Calculated properties

Formula & Symmetry & System & Method & Remark & Result \\
\hline
single Sb atom on freestanding 1T-ZrS2 monolayer with one S vacancy in the top S layer & - & adsorbed from above, 47-atom sheet supercell & HSE06+rVV10 on r2SCAN+rVV10 geometries & - & absolute HOMO level on the vacuum scale, atom side -6.07 eV; energy of the lowest unoccupied state referenced to the atom-side vacuum level -5.30 eV \\
gas-phase dissociative electron attachment e⁻ + ZrCl(OMe) → Zr(OMe) + Cl⁻ & - & - & B2GP-PLYP-D3(BJ)//ωB97X-D3(BJ) & not checked against measurements; a ground state's spin is unsure; spin-contaminated & thermochemical threshold at 0 K 1.68 eV \\
gaseous MoCp2Br⁻ & - & singlet, anion of: bromobis(cyclopentadienyl)molybdenum & B2GP-PLYP-D3(BJ)//ωB97X-D3(BJ) & - & ΔE_elec(triplet − singlet) 0.72 eV \\
reaction Mo(N(CH3)2)2* + H* → Mo(N(CH3)2)* + HN(CH3)2* on Mo(111) & - & - & harmonic transition-state theory on optB88-vdW//rev-vdW-DF2 & the same calculation in rev-vdW-DF2 missed its lab check on barriers; a lower minimum lies just before the saddle & log₁₀(k1/s⁻¹), forward step, per site with θ = 1 for each adsorbed reactant, T = 200 °C -1.4; log₁₀(k1/s⁻¹), forward step, per site with θ = 1 for each adsorbed reactant, T = 300 °C 1.3; log₁₀(k1/s⁻¹), forward step, per site with θ = 1 for each adsorbed reactant, T = 400 °C 3.2 \\
wurtzite Al0.83Sc0.17N with 8.33% La on the cation sublattice & - & fully relaxed, single Al36Sc8La4N48 SQS, single domain & r2SCAN+rVV10 & not checked against measurements & e33 piezoelectric coefficient 2.05 C m⁻²; e31 piezoelectric coefficient -0.64 C m⁻²; e15 piezoelectric coefficient -0.43 C m⁻²; effective thin-film piezoelectric coefficient e31,f -1.57 C m⁻² \\
γ-InSe & R3m & interstitial N & r2SCAN+rVV10 with HSE06 band edges & a lower state may be missing & highest stable charge state 0.00 e; minimum stable charge q_min -1 e \\
gas-phase dissociative electron attachment e⁻ + SiCpF2 → SiCpF⁻ (rearranged) + F & - & - & B2GP-PLYP-D3(BJ)//ωB97X-D3(BJ) & not checked against measurements & thermochemical threshold at 0 K 4.23 eV \\
amorphous In-Ga-Zn-O (In:Ga:Zn = 2:1:1) & - & Zn atom (bonded to 5 O; 2.48 Å from the defect) at interstitial H (charge -1; as a hydroxyl; nearest metals Zn at 2.5 Å, Zn at 2.6 Å, Ga at 2.7 Å, In at 2.8 Å and Ga at 3.0 Å) & LAK on r2SCAN geometries & such values missed their lab check; a learned potential made the glass; the structure isn't a minimum in HSE06; metals trap two of the electrons, and in HSE06 such forms are almost never as stable as charge +1; includes a lasting rearrangement of the glass & zinc-67 quadrupolar coupling C_Q -25.4 MHz \\
In-Ga-O in the amorphous phase (In:Ga at. ratio 3:1) & - & 14 non-hydroxyl O atoms (those within 4 Å of the defect) at interstitial H (charge -1; as a hydroxyl; nearest metals Ga at 2.5 Å, Ga at 2.5 Å, In at 2.5 Å, In at 2.6 Å and In at 2.7 Å) & r2SCAN & not checked against measurements; a learned potential made the glass; metals trap two of the electrons, and in HSE06 such forms are almost never as stable as charge +1; without the cell's charged background, about 0.2 eV higher per unit of positive charge & mean O 1s ΔBE (initial state, same atoms, defective minus defect-free) -0.03 eV \\
zinc-blende ZnTe & - & W atom occupying a Zn lattice site, μi = μi(pure element) for every species & rev-vdW-DF2 with HSE06 band edges & not checked against measurements & E_form (EF at midgap) 4.75 eV; stable charge state q at midgap EF 0.00 e \\
Cu3P & P63cm & - & rev-vdW-DF2 & - & shortest Cu-Cu interatomic distance 2.598 angstrom; minimum Cu-P distance 2.346 angstrom \\
reaction Co(iPr-amd)2* → Co(CH3CH(CH2)NC(CH3)NCH(CH3)CH3)(iPr-amd)* + H* on Al/Co-terminated CoAl(110) & - & iPr-amd: N,N'-diisopropylacetamidinate & harmonic transition-state theory on r2SCAN+rVV10//rev-vdW-DF2 & the same calculation in rev-vdW-DF2 missed its lab check on barriers; the energy of spin polarization is rev-vdW-DF2's; the program warned about an electronic state; may be off by tenths of an eV, from the treatment of spin; may be bound too weakly, as this method favours another spin; may be too high, as its change with spin is borrowed; the slab's lower magnetic state isn't used & log10 k_fwd (s⁻¹) at 200 °C 9.4; log10 k_fwd (s⁻¹) at 300 °C 9.5; log10 k_fwd (s⁻¹) at 400 °C 9.6 \\
pristine bixbyite Y2O3(111) surface & - & reaction Y* + BCl3(g) → [1 B in Y's place]* + YCl3(g) at a top Y atom (originally bonded to 5 O), surface area of 1.94 nm² per cell & HSE06-D3(BJ)//r2SCAN+rVV10 & not checked against measurements & conversion-step reaction energy (negative = exothermic) 0.94 eV \\
monoclinic HfO2 & - & interstitial Mo, N↑ − N↓ equivalent to 0 μB at q = 0 and 1 μB at q = -1, higher-lying local minimum at q = 0 & DD-r2SCAN + one-dimensional multiphonon theory with HSE06 coupling & a lower electronic state was found; the carrier changes its orbital on the way; from an extrapolated curve; such values missed their lab check badly, and real capture can be far faster & direct MPE electron capture cross section at 300 K (initial charge 0) 1e-14 cm² \\
indium aluminum arsenide (In3AlAs4) & P-43m & Cu atom occupying an In lattice site, alloy with an ordered atomic arrangement & r2SCAN+rVV10 & - & QTAIM charge of the Cu atom with the defect in the 0 charge state 0.31 e; QTAIM charge of the Cu atom with the defect in the -1 charge state 0.30 e; QTAIM charge of the Cu atom with the defect in the -2 charge state 0.22 e \\
intermediate in the aqueous cleavage of the Si-H bond of SiH(SiH3)2-H (a cluster model of silicon) by F⁻ & - & 1 further explicit water, etchant at 1 mol/L, associative path; at this point: adduct & B3LYP-D4/C-PCM & - & internuclear distance of the scissile Si–H bond to the leaving group 1.494 angstrom; new Si–F bond length 1.909 angstrom; bond angle between the newly attached and departing groups 86 ° \\
first intermediate in the aqueous cleavage of the Si-N bond of Si(NHSiH3)(OH)2-NHSiH3 (a cluster model of silicon nitride) by water & - & 3 further explicit waters, in pure water, associative path; at this point: adduct & ωB97M-V/SMD//B3LYP-D4 & - & Wiberg bond index of the Si–N bond to the leaving group 0.62; partial charge on the central Si from IAO population analysis 1.78 e; IAO-derived partial atomic charge on the N being displaced -1.12 e \\
otherwise hydrogen-terminated 4H-SiC(000-1) surface with steps one bilayer high & - & reaction C2H5* → H* + C2H4(g) (β-hydride elimination; the group's β H atom goes to the Si atom that bore the alkyl) at two neighbouring atoms of a step's edge (Si-C2H5 and Si-H), A = 2.62 nm² per surface cell & ωB97M-V//r2SCAN+rVV10 with a CCSD(T) cluster correction & not checked against measurements & reaction energy with products at infinite separation 1.16 eV; reaction energy, final state = products on the surface before desorption 0.99 eV; energy cost of desorbing the gaseous product from the surface 0.17 eV \\
pristine TiN(100) & - & reaction Ru(tmm)(CO)3 → Ru(tmm)(CO)2* + CO* (Ru(tmm)(CO)3 = tricarbonyl(trimethylenemethane)ruthenium) at a full inhibitor layer of trimethoxy(propyl)silane (bound by Si(nPr)(OMe)3 → SiC5H13O2* + CH3O*; 1.7 per nm²), less one molecule per cell,, A = 1.78 nm² per cell & optB88-vdW//r2SCAN+rVV10 & not checked against measurements & saddle-point energy relative to the isolated reactants -0.65 eV; activation barrier from the adsorbed state 0.87 eV; increase in TS energy caused by the inhibitor, relative to the uninhibited surface, each at its best site -0.08 eV; E(adsorbed products) − E(separated reactants) -0.86 eV \\
wurtzite Al0.83Sc0.17N with 16.7% Y on the cation sublattice & - & no applied stress, one SQS realization with cell contents Al32Sc8Y8N48 & r2SCAN+rVV10 & not checked against measurements & unit-cell dimension a 3.307 angstrom; c 5.078 angstrom \\
polar orthorhombic (Pca21) Hf0.5Zr0.5O2 with Mg on 6.25% of the cation sites and compensating vacancies on 3.12% of the O sites & - & (111) film at 0% biaxial strain, one quasi-random Hf15Zr15Mg2O62 cell & LDA & not checked against measurements & εr^S (static, mean) 23.3; κ along the surface normal of the film (static, fixed strain) 24.2; mean high-frequency relative permittivity 5.16; static dielectric constant along the long a axis at fixed strain 19.8; low-frequency dielectric constant along [010], clamped cell 24.1; polar-axis (c) static dielectric constant, strain-clamped 26.0 \\
reaction PbOF2(g) → PbOF(g) + F(g) & - & - & PBE0-D3(BJ)//ωB97X-D3(BJ) & not checked against measurements & BDE at 0 K 2.09 eV \\
clean Ru(0001) surface & - & Hf atom (bonded to 4 N, and to 2 Ru of the surface) of intact adsorbed Hf(NEtMe)4, adsorbate coverage of 0.63 per nm² & r2SCAN ΔSCF on r2SCAN+rVV10 geometries & not checked against measurements; less sure for a transition metal in a compound & core-level Hf 4f7/2 binding-energy shift (relative to Hf bonded to 4 N in gaseous Hf(NEtMe)4, after adding the adsorbate-free surface's work function) 0.13 eV; initial-state part of the Hf 4f7/2 shift (relative to Hf bonded to 4 N in gaseous Hf(NEtMe)4, after adding the adsorbate-free surface's work function) 2.40 eV; final-state (screening) part of the Hf 4f7/2 shift (relative to Hf bonded to 4 N in gaseous Hf(NEtMe)4, after adding the adsorbate-free surface's work function) -2.27 eV \\
Ta on Mo's site beside an adatom of H in free-standing monolayer 2H-MoSe2 & - & - & r2SCAN+rVV10 & the same atoms are lower as another defect; such values missed their lab check & acceptor ionization energy (−/0) 1.67 eV; (−/0) defect level below the bottom of the conduction band -0.10 eV; (0/-1) transition level referenced to vacuum -3.91 eV \\